CTe2 (space group R-3m, #166) | OFR2 | electron effective mass: 1.01 m_e